Calculated properties

1. Al2SSe2 [#9], uniaxial [001] strain of +1%, laterally clamped: DFT-r2SCAN hole mass (harmonic mean over directions) 1.713 m_e, energy relative to the unstrained cell 0.608 meV/atom, uniaxial stress, positive in tension 0.850 GPa
2. LaLuGeN2O2 [#156]: DFT-HSE06 calculated band gap 2.50 eV
3. TmMn2Sn2 [#139]: SCAN+rVV10 (remark: doubtful: it includes the strain energy of another functional's geometry) formation energy -0.23 eV/atom
4. YScTl2Te4 [#10]: DFT-HSE06 lattice constant a 7.536 Å, lattice constant b 4.352 Å, lattice constant c 8.517 Å, density 6.551 g/cm³, mean distance to the nearest neighbour 3.108 Å, β of the conventional cell 107.2 °
5. V4Re [#87]: DFT-PBEsol calculated band gap 0.00 eV
6. MnFeZrGe2 [#119], P = 6 GPa: mTASK density of states within about 0.2 eV of the Fermi level 0.355 states/eV per atom, spin polarisation near the Fermi level -23.33 %, largest spin moment on one atom 3.434 μB
7. NiCr2TiO6 [#146]: DFT-r2SCAN (remark: without LO-TO splitting) highest zone-center phonon 678 cm-1
8. In4GaB2P7 [#44], +2% (010) biaxial strain: PET-MAD-S 1.6+D3(BJ) (machine-learned potential) volume 20.5 Å³/atom